ClHf2PS2 (Pm), 2D sheet, 2 layers by optB86b-vdW (remark: doubtful) → conduction band minimum below the vacuum level 5.35 eV